First-principles data

formula & space group & case & functional & result & measured \\
\hline
Rb$_3$GeF$_7$ & P4/mbm, #127 & element: Rb & a learned potential, harmonic, on a structure that the potential relaxed and DFT didn't & frequency of the softest zone-centre optic mode with a machine-learning interatomic potential (negative when imaginary) 44 cm⁻¹; highest Γ-point phonon frequency without LO-TO splitting (machine-learning potential) 644 cm⁻¹; minimum phonon frequency over cell-doubling q-points with a machine-learned interatomic potential (negative values denote imaginary frequencies) -31 cm⁻¹; largest imaginary phonon frequency from a machine-learning potential (given as negative, 0 if none) -31 cm⁻¹; MLIP maximum phonon frequency 662 cm⁻¹ & - \\
Na$_3$PO$_4$ & Pnma, #62 & - & a learned potential, harmonic, on a structure that the potential relaxed and DFT didn't & frequency of the softest zone-centre optic mode with a machine-learning interatomic potential (negative when imaginary) 44 cm⁻¹; highest Γ-point phonon frequency without LO-TO splitting (machine-learning potential) 1115 cm⁻¹; minimum phonon frequency over cell-doubling q-points with a machine-learned interatomic potential (negative values denote imaginary frequencies) 31 cm⁻¹; largest imaginary phonon frequency from a machine-learning potential (given as negative, 0 if none) 0 cm⁻¹; MLIP maximum phonon frequency 1122 cm⁻¹; ⟨ω$_{ph}$⟩ (ML potential) 405 cm⁻¹ & - \\
AuBa$_2$Li$_6$ & P4mm, #99 & element: Ba & a learned potential, harmonic, on a structure that the potential relaxed and DFT didn't & frequency of the softest zone-centre optic mode with a machine-learning interatomic potential (negative when imaginary) 32 cm⁻¹; highest Γ-point phonon frequency without LO-TO splitting (machine-learning potential) 346 cm⁻¹; minimum phonon frequency over cell-doubling q-points with a machine-learned interatomic potential (negative values denote imaginary frequencies) -57 cm⁻¹; largest imaginary phonon frequency from a machine-learning potential (given as negative, 0 if none) -57 cm⁻¹; MLIP maximum phonon frequency 360 cm⁻¹ & - \\
VNa$_3$O$_4$ & C2, #5 & - & a learned potential, harmonic, on a structure that the potential relaxed and DFT didn't & frequency of the softest zone-centre optic mode with a machine-learning interatomic potential (negative when imaginary) 111 cm⁻¹; highest Γ-point phonon frequency without LO-TO splitting (machine-learning potential) 829 cm⁻¹; minimum phonon frequency over cell-doubling q-points with a machine-learned interatomic potential (negative values denote imaginary frequencies) -84 cm⁻¹; largest imaginary phonon frequency from a machine-learning potential (given as negative, 0 if none) -84 cm⁻¹; MLIP maximum phonon frequency 910 cm⁻¹ & - \\
NaCuSb2S4 & R3m & - & a learned potential, harmonic, on a structure that the potential relaxed and DFT didn't & frequency of the softest zone-centre optic mode with a machine-learning interatomic potential (negative when imaginary) -64 cm⁻¹; highest Γ-point phonon frequency without LO-TO splitting (machine-learning potential) 349 cm⁻¹; minimum phonon frequency over cell-doubling q-points with a machine-learned interatomic potential (negative values denote imaginary frequencies) -64 cm⁻¹; largest imaginary phonon frequency from a machine-learning potential (given as negative, 0 if none) -64 cm⁻¹; MLIP maximum phonon frequency 352 cm⁻¹ & - \\
MoO$_3$ & P2$_1$/m, #11 & - & a learned potential, harmonic, on a structure that the potential relaxed and DFT didn't & frequency of the softest zone-centre optic mode with a machine-learning interatomic potential (negative when imaginary) 31 cm⁻¹; highest Γ-point phonon frequency without LO-TO splitting (machine-learning potential) 1039 cm⁻¹; minimum phonon frequency over cell-doubling q-points with a machine-learned interatomic potential (negative values denote imaginary frequencies) 20 cm⁻¹; largest imaginary phonon frequency from a machine-learning potential (given as negative, 0 if none) 0 cm⁻¹; MLIP maximum phonon frequency 1040 cm⁻¹; ⟨ω$_{ph}$⟩ (ML potential) 410 cm⁻¹ & MoO3 (α, orthorhombic, Pnma): highest zone-centre phonon 995 cm⁻¹ (powder, Raman-active modes only, Raman scattering) \\
PtBeZn & P63/mmc & element: Be & a learned potential, harmonic, on a structure that the potential relaxed and DFT didn't & frequency of the softest zone-centre optic mode with a machine-learning interatomic potential (negative when imaginary) 32 cm⁻¹; highest Γ-point phonon frequency without LO-TO splitting (machine-learning potential) 439 cm⁻¹; minimum phonon frequency over cell-doubling q-points with a machine-learned interatomic potential (negative values denote imaginary frequencies) -41 cm⁻¹; largest imaginary phonon frequency from a machine-learning potential (given as negative, 0 if none) -41 cm⁻¹; MLIP maximum phonon frequency 451 cm⁻¹ & - \\
BiGaSe3 & Cm & - & a learned potential, harmonic, on a structure that the potential relaxed and DFT didn't & frequency of the softest zone-centre optic mode with a machine-learning interatomic potential (negative when imaginary) 14 cm⁻¹; highest Γ-point phonon frequency without LO-TO splitting (machine-learning potential) 279 cm⁻¹; minimum phonon frequency over cell-doubling q-points with a machine-learned interatomic potential (negative values denote imaginary frequencies) -10 cm⁻¹; largest imaginary phonon frequency from a machine-learning potential (given as negative, 0 if none) -10 cm⁻¹; MLIP maximum phonon frequency 293 cm⁻¹ & - \\
TaH & Cccm, #66 & element: H & a learned potential, harmonic, on a structure that the potential relaxed and DFT didn't & frequency of the softest zone-centre optic mode with a machine-learning interatomic potential (negative when imaginary) 118 cm⁻¹; highest Γ-point phonon frequency without LO-TO splitting (machine-learning potential) 1540 cm⁻¹; minimum phonon frequency over cell-doubling q-points with a machine-learned interatomic potential (negative values denote imaginary frequencies) 75 cm⁻¹; largest imaginary phonon frequency from a machine-learning potential (given as negative, 0 if none) 0 cm⁻¹; MLIP maximum phonon frequency 1541 cm⁻¹; ⟨ω$_{ph}$⟩ (ML potential) 757 cm⁻¹ & - \\
Y2NiAu3Ge4 & P-4m2 & element: Y & a learned potential, harmonic, on a structure that the potential relaxed and DFT didn't & frequency of the softest zone-centre optic mode with a machine-learning interatomic potential (negative when imaginary) 28 cm⁻¹; highest Γ-point phonon frequency without LO-TO splitting (machine-learning potential) 287 cm⁻¹; minimum phonon frequency over cell-doubling q-points with a machine-learned interatomic potential (negative values denote imaginary frequencies) 10 cm⁻¹; largest imaginary phonon frequency from a machine-learning potential (given as negative, 0 if none) 0 cm⁻¹; MLIP maximum phonon frequency 287 cm⁻¹; ⟨ω$_{ph}$⟩ (ML potential) 131 cm⁻¹ & - \\
MgZrGe & Pnma & element: Ge & a learned potential, harmonic, on a structure that the potential relaxed and DFT didn't & frequency of the softest zone-centre optic mode with a machine-learning interatomic potential (negative when imaginary) 106 cm⁻¹; highest Γ-point phonon frequency without LO-TO splitting (machine-learning potential) 321 cm⁻¹; minimum phonon frequency over cell-doubling q-points with a machine-learned interatomic potential (negative values denote imaginary frequencies) 64 cm⁻¹; largest imaginary phonon frequency from a machine-learning potential (given as negative, 0 if none) 0 cm⁻¹; MLIP maximum phonon frequency 325 cm⁻¹; ⟨ω$_{ph}$⟩ (ML potential) 195 cm⁻¹ & - \\
CuRhH$_2$ & P4/mmm, #123 & element: H & PET-OMAD, harmonic (on a structure that the potential relaxed and DFT didn't) & frequency of the softest zone-centre optic mode with a machine-learning interatomic potential (negative when imaginary) 170 cm⁻¹; highest Γ-point phonon frequency without LO-TO splitting (machine-learning potential) 1015 cm⁻¹; minimum phonon frequency over cell-doubling q-points with a machine-learned interatomic potential (negative values denote imaginary frequencies) 70 cm⁻¹; largest imaginary phonon frequency from a machine-learning potential (given as negative, 0 if none) 0 cm⁻¹; MLIP maximum phonon frequency 1227 cm⁻¹; ⟨ω$_{ph}$⟩ (ML potential) 426 cm⁻¹ & - \\
ZrPbBa$_2$O$_6$ & P4/nbm, #125 & - & a learned potential, harmonic, on a structure that the potential relaxed and DFT didn't & frequency of the softest zone-centre optic mode with a machine-learning interatomic potential (negative when imaginary) 42 cm⁻¹; highest Γ-point phonon frequency without LO-TO splitting (machine-learning potential) 803 cm⁻¹; minimum phonon frequency over cell-doubling q-points with a machine-learned interatomic potential (negative values denote imaginary frequencies) 27 cm⁻¹; largest imaginary phonon frequency from a machine-learning potential (given as negative, 0 if none) 0 cm⁻¹; MLIP maximum phonon frequency 803 cm⁻¹; ⟨ω$_{ph}$⟩ (ML potential) 273 cm⁻¹ & - \\
LiNiH3 & Pm-3m & - & a learned potential, harmonic, on a structure that the potential relaxed and DFT didn't & frequency of the softest zone-centre optic mode with a machine-learning interatomic potential (negative when imaginary) 228 cm⁻¹; highest Γ-point phonon frequency without LO-TO splitting (machine-learning potential) 1816 cm⁻¹; minimum phonon frequency over cell-doubling q-points with a machine-learned interatomic potential (negative values denote imaginary frequencies) 138 cm⁻¹; largest imaginary phonon frequency from a machine-learning potential (given as negative, 0 if none) 0 cm⁻¹; MLIP maximum phonon frequency 1860 cm⁻¹; ⟨ω$_{ph}$⟩ (ML potential) 710 cm⁻¹ & - \\
Ba2PbTiO6 & P1 & - & a learned potential, harmonic, on a structure that the potential relaxed and DFT didn't & frequency of the softest zone-centre optic mode with a machine-learning interatomic potential (negative when imaginary) 42 cm⁻¹; highest Γ-point phonon frequency without LO-TO splitting (machine-learning potential) 767 cm⁻¹; minimum phonon frequency over cell-doubling q-points with a machine-learned interatomic potential (negative values denote imaginary frequencies) 28 cm⁻¹; largest imaginary phonon frequency from a machine-learning potential (given as negative, 0 if none) 0 cm⁻¹; MLIP maximum phonon frequency 770 cm⁻¹; ⟨ω$_{ph}$⟩ (ML potential) 287 cm⁻¹ & - \\
GdRu2H6 & P6/mmm & element: H & a learned potential, harmonic, on a structure that the potential relaxed and DFT didn't & frequency of the softest zone-centre optic mode with a machine-learning interatomic potential (negative when imaginary) -70 cm⁻¹; highest Γ-point phonon frequency without LO-TO splitting (machine-learning potential) 1535 cm⁻¹; minimum phonon frequency over cell-doubling q-points with a machine-learned interatomic potential (negative values denote imaginary frequencies) -87 cm⁻¹; largest imaginary phonon frequency from a machine-learning potential (given as negative, 0 if none) -87 cm⁻¹; MLIP maximum phonon frequency 1535 cm⁻¹ & - \\
Ca$_4$KB$_3$O$_9$ & Amm2, #38 & - & a learned potential, harmonic, on a structure that the potential relaxed and DFT didn't & frequency of the softest zone-centre optic mode with a machine-learning interatomic potential (negative when imaginary) 52 cm⁻¹; highest Γ-point phonon frequency without LO-TO splitting (machine-learning potential) 1351 cm⁻¹; minimum phonon frequency over cell-doubling q-points with a machine-learned interatomic potential (negative values denote imaginary frequencies) 28 cm⁻¹; largest imaginary phonon frequency from a machine-learning potential (given as negative, 0 if none) 0 cm⁻¹; MLIP maximum phonon frequency 1453 cm⁻¹; ⟨ω$_{ph}$⟩ (ML potential) 468 cm⁻¹ & - \\
WLi$_2$O$_4$ & P2$_1$2$_1$2$_1$, #19 & - & a learned potential, harmonic, on a structure that the potential relaxed and DFT didn't & frequency of the softest zone-centre optic mode with a machine-learning interatomic potential (negative when imaginary) 63 cm⁻¹; highest Γ-point phonon frequency without LO-TO splitting (machine-learning potential) 930 cm⁻¹; minimum phonon frequency over cell-doubling q-points with a machine-learned interatomic potential (negative values denote imaginary frequencies) 43 cm⁻¹; largest imaginary phonon frequency from a machine-learning potential (given as negative, 0 if none) 0 cm⁻¹; MLIP maximum phonon frequency 930 cm⁻¹; ⟨ω$_{ph}$⟩ (ML potential) 411 cm⁻¹ & - \\
Pb$_3$Cs$_4$F$_{10}$ & Aea2, #41 & - & a learned potential, harmonic, on a structure that the potential relaxed and DFT didn't & frequency of the softest zone-centre optic mode with a machine-learning interatomic potential (negative when imaginary) -26 cm⁻¹; highest Γ-point phonon frequency without LO-TO splitting (machine-learning potential) 421 cm⁻¹; minimum phonon frequency over cell-doubling q-points with a machine-learned interatomic potential (negative values denote imaginary frequencies) -26 cm⁻¹; largest imaginary phonon frequency from a machine-learning potential (given as negative, 0 if none) -26 cm⁻¹; MLIP maximum phonon frequency 421 cm⁻¹ & - \\
GeIr$_2$OsSe$_5$ & Pca2$_1$, #29 & element: Ge & a learned potential, harmonic, on a structure that the potential relaxed and DFT didn't & frequency of the softest zone-centre optic mode with a machine-learning interatomic potential (negative when imaginary) 51 cm⁻¹; highest Γ-point phonon frequency without LO-TO splitting (machine-learning potential) 282 cm⁻¹; minimum phonon frequency over cell-doubling q-points with a machine-learned interatomic potential (negative values denote imaginary frequencies) 26 cm⁻¹; largest imaginary phonon frequency from a machine-learning potential (given as negative, 0 if none) 0 cm⁻¹; MLIP maximum phonon frequency 286 cm⁻¹; ⟨ω$_{ph}$⟩ (ML potential) 198 cm⁻¹ & - \\
ThScIn6 & Fm-3m & element: Sc & PET-MAD, harmonic (on a structure that the potential relaxed and DFT didn't) & frequency of the softest zone-centre optic mode with a machine-learning interatomic potential (negative when imaginary) 49 cm⁻¹; highest Γ-point phonon frequency without LO-TO splitting (machine-learning potential) 162 cm⁻¹; minimum phonon frequency over cell-doubling q-points with a machine-learned interatomic potential (negative values denote imaginary frequencies) 41 cm⁻¹; largest imaginary phonon frequency from a machine-learning potential (given as negative, 0 if none) 0 cm⁻¹; MLIP maximum phonon frequency 162 cm⁻¹; ⟨ω$_{ph}$⟩ (ML potential) 96 cm⁻¹ & - \\
(NO2)BrF6 & R-3 & - & a learned potential, harmonic, on a structure that the potential relaxed and DFT didn't & frequency of the softest zone-centre optic mode with a machine-learning interatomic potential (negative when imaginary) 50 cm⁻¹; highest Γ-point phonon frequency without LO-TO splitting (machine-learning potential) 2441 cm⁻¹; minimum phonon frequency over cell-doubling q-points with a machine-learned interatomic potential (negative values denote imaginary frequencies) -34 cm⁻¹; largest imaginary phonon frequency from a machine-learning potential (given as negative, 0 if none) -34 cm⁻¹; MLIP maximum phonon frequency 2456 cm⁻¹ & - \\
Mg$_2$CuSbS$_4$ & R3m, #160 & - & a learned potential, harmonic, on a structure that the potential relaxed and DFT didn't & frequency of the softest zone-centre optic mode with a machine-learning interatomic potential (negative when imaginary) 44 cm⁻¹; highest Γ-point phonon frequency without LO-TO splitting (machine-learning potential) 361 cm⁻¹; minimum phonon frequency over cell-doubling q-points with a machine-learned interatomic potential (negative values denote imaginary frequencies) 22 cm⁻¹; largest imaginary phonon frequency from a machine-learning potential (given as negative, 0 if none) 0 cm⁻¹; MLIP maximum phonon frequency 368 cm⁻¹; ⟨ω$_{ph}$⟩ (ML potential) 188 cm⁻¹ & - \\
OsMgGdH$_6$ & F$\bar{4}$3m, #216 & element: H & a learned potential, harmonic, on a structure that the potential relaxed and DFT didn't & frequency of the softest zone-centre optic mode with a machine-learning interatomic potential (negative when imaginary) 129 cm⁻¹; highest Γ-point phonon frequency without LO-TO splitting (machine-learning potential) 1860 cm⁻¹; minimum phonon frequency over cell-doubling q-points with a machine-learned interatomic potential (negative values denote imaginary frequencies) 65 cm⁻¹; largest imaginary phonon frequency from a machine-learning potential (given as negative, 0 if none) 0 cm⁻¹; MLIP maximum phonon frequency 1860 cm⁻¹; ⟨ω$_{ph}$⟩ (ML potential) 744 cm⁻¹ & - \\